compound, space group, functional, result
AcBaF₈K₂, "I4̄m2, no. 119", DFT-r2SCAN, 5f-projected electron count per Ac site in the occupied bands 0.4; DOS-weighted average of E − EF over occupied Ac 5f states -0.86 eV; 2p-projected electron count per F site in the occupied bands 5.6; DOS-weighted average of E − EF over occupied F 2p states -0.76 eV
AgPt₁₂Sb₃, "P4/mmm, no. 123", DFT-r2SCAN, theoretical E_gap with SO coupling 0.00 eV
YPd4Au2, I4/mmm, DFT-r2SCAN, interband imaginary permittivity ε″ at 3 eV 15; interband imaginary permittivity ε″ at 5 eV 5.3
Rh₂SnSr₂, "C2/c, no. 15", DFT-r2SCAN, electric field gradient (EFG) Vzz at tin nuclei -9.37 ×10²¹ V/m²; Sn quadrupolar asymmetry parameter ηQ 0.15
CFe₂Sn₂Th₂, "C2/m, no. 12", DFT-r2SCAN, magnetization M 0.0 μB per atom
AgF₆Fr₂Rb, "Fm3̄m, no. 225", DFT-r2SCAN, maximum integrated spin magnetization within an atomic sphere 0.96 μB
As₅La₆Te, "C2/m, no. 12", r²SCAN+rVV10, "plasma frequency ωp 2.70 eV; square root of the mean-square Fermi velocity 6.20 ×10⁵ m/s; λ × ρ0 42.5 ×10⁻¹⁶ Ω m²; ħω_p,min 2.57 eV; largest intraband plasma frequency 2.83 eV; resistivity × MFP along the best axis 38.5 ×10⁻¹⁶ Ω m²"
AsRuTi, "Ima2, no. 46", DFT-r2SCAN, closest Ru–As contact distance 2.48 angstrom; closest Ti–As contact distance 2.52 angstrom
AlCdSbSe, "R3m, no. 160", r²SCAN+rVV10, hull distance 0.0 meV/atom; cohesive energy per atom 3.16 eV atom⁻¹; ρ_calc 4.93 g/cm^3; ΔEf with SOC -0.511 eV atom⁻¹
ClCuHgS, "Pbam, no. 55", r²SCAN+rVV10, 3d-projected electron count per Cu site in the occupied bands 9.8; occupied Cu 3d band center relative to the valence band maximum -1.66 eV; 5d-projected electron count per Hg site in the occupied bands 9.9; occupied Hg 5d band center relative to the valence band maximum -7.43 eV; 3p-projected electron count per S site in the occupied bands 4.8; occupied S 3p band center relative to the valence band maximum -4.47 eV
CoO₆U₂, "P321, no. 150", r²SCAN+U, closest Co–O contact distance 2.10 angstrom; closest U–O contact distance 2.13 angstrom
O₇Te₃Tl₂, "P1̄, no. 2", DFT-r2SCAN, hull distance 0.0 meV/atom; cohesive energy per atom 3.61 eV atom⁻¹; ρ_calc 6.77 g/cm^3; ΔEf with SOC -1.001 eV atom⁻¹
Cl₅CoCsRb₂, "I4/mcm, no. 140", r²SCAN+U+rVV10, 3p-projected electron count per Cl site in the occupied bands 5.7; occupied Cl 3p band center relative to the valence band maximum -1.41 eV
Au₂BiGe, "R3m, no. 160", DFT-r2SCAN, interband imaginary permittivity ε″ at 0.5 eV 68; interband imaginary permittivity ε″ at 0.75 eV 82; interband imaginary permittivity ε″ at 1 eV 50; interband imaginary permittivity ε″ at 1.25 eV 45; interband imaginary permittivity ε″ at 1.5 eV 40; interband imaginary permittivity ε″ at 2 eV 25
CuTa₅, "C2/m, no. 12", DFT-r2SCAN, Bader volume averaged over Ta sites 17.4 Å3; Bader volume averaged over Cu sites 15.5 Å3
In₈Mg₅Sn, "I4̄, no. 82", DFT-r2SCAN, 5p-projected electron count per Sn site in the occupied bands 2.3; DOS-weighted average of E − EF over occupied Sn 5p states -3.37 eV